r2SCAN+rVV10 predicts that cubic In4Bi3 in No. 220 has a smallest principal plasma frequency of 4.48 eV, an intraband plasma frequency maximised over crystal directions of 4.48 eV, a plasma frequency along the a axis of 4.48 eV, a plasma frequency ω_p along b of 4.48 eV, a c-axis plasma energy ħω_p of 4.48 eV and a root-mean-square band velocity at E_F of 6.60 10⁵ m/s.

r²SCAN predicts that rhombohedral SnBi3Sb6 in No. 160 has a smallest principal plasma frequency of 2.51 eV, an intraband plasma frequency maximised over crystal directions of 3.12 eV, a plasma frequency along the a axis of 3.12 eV, a plasma frequency ω_p along b of 3.12 eV, a c-axis plasma energy ħω_p of 2.51 eV and a root-mean-square band velocity at E_F of 6.16 10⁵ m/s.

r²SCAN predicts that cubic FeIr in No. 221 has a smallest principal plasma frequency of 2.11 eV, an intraband plasma frequency maximised over crystal directions of 2.11 eV, a plasma frequency along the a axis of 2.11 eV, a plasma frequency ω_p along b of 2.11 eV, a c-axis plasma energy ħω_p of 2.11 eV and a root-mean-square band velocity at E_F of 3.05 10⁵ m/s.

r²SCAN gives tetragonal Ti3Mo5Rh2 in No. 123 a smallest principal plasma frequency of 2.65 eV, an intraband plasma frequency maximised over crystal directions of 4.30 eV, a plasma frequency along the a axis of 4.30 eV, a plasma frequency ω_p along b of 4.30 eV, a c-axis plasma energy ħω_p of 2.65 eV and a root-mean-square band velocity at E_F of 3.19 10⁵ m/s.

r²SCAN predicts that Ba2Ni2Cu in P-3m1 has a smallest principal plasma frequency of 2.44 eV, an intraband plasma frequency maximised over crystal directions of 3.28 eV, a plasma frequency along the a axis of 3.28 eV, a plasma frequency ω_p along b of 3.28 eV, a c-axis plasma energy ħω_p of 2.44 eV and a root-mean-square band velocity at E_F of 4.14 10⁵ m/s.

r²SCAN gives tetragonal Ho14Ni3Ga3 in No. 137 a smallest principal plasma frequency of 0.68 eV, an intraband plasma frequency maximised over crystal directions of 1.44 eV, a Fermi velocity of 1.67 10⁵ m/s, a resistivity × mean free path (ρλ) of 61.0 10⁻¹⁶ Ω m², a ρλ figure of merit along the optimum axis of 46.7 10⁻¹⁶ Ω m² and a highest ρλ among the transport axes of 155.4 10⁻¹⁶ Ω m².

r²SCAN predicts that cubic NiP2 in Pa-3 has a smallest principal plasma frequency of 0.78 eV, an intraband plasma frequency maximised over crystal directions of 0.78 eV, a root-mean-square band velocity at E_F of 2.38 10⁵ m/s, a resistivity × mean free path (ρλ) of 216.0 10⁻¹⁶ Ω m², a ρλ figure of merit along the optimum axis of 216.0 10⁻¹⁶ Ω m² and a highest ρλ among the transport axes of 216.0 10⁻¹⁶ Ω m².

r²SCAN gives Ca2Lu3Zn2N5 in I4/mmm a smallest principal plasma frequency of 1.22 eV, an intraband plasma frequency maximised over crystal directions of 3.79 eV, a plasma frequency along the a axis of 3.79 eV, a plasma frequency ω_p along b of 3.79 eV, a c-axis plasma energy ħω_p of 1.22 eV and a root-mean-square band velocity at E_F of 4.49 10⁵ m/s.

r²SCAN gives trigonal Hf4Al3SiC7 in No. 156 a smallest principal plasma frequency of 0.33 eV, an intraband plasma frequency maximised over crystal directions of 3.70 eV, a plasma frequency along the a axis of 3.70 eV, a plasma frequency ω_p along b of 3.70 eV, a c-axis plasma energy ħω_p of 0.33 eV and a root-mean-square band velocity at E_F of 8.42 10⁵ m/s.

r²SCAN predicts that rhombohedral Mg7Ti9N16 in No. 166 has a smallest principal plasma frequency of 1.77 eV, an intraband plasma frequency maximised over crystal directions of 3.02 eV, a plasma frequency along the a axis of 3.02 eV, a plasma frequency ω_p along b of 3.02 eV, a c-axis plasma energy ħω_p of 1.77 eV and a root-mean-square band velocity at E_F of 4.17 10⁵ m/s.

r2SCAN+rVV10 gives C19H52Br in Pmm2 a smallest principal plasma frequency of 0.01 eV, an intraband plasma frequency maximised over crystal directions of 3.18 eV, a plasma frequency along the a axis of 3.18 eV, a plasma frequency ω_p along b of 0.01 eV, a c-axis plasma energy ħω_p of 1.26 eV and a root-mean-square band velocity at E_F of 7.14 10⁵ m/s.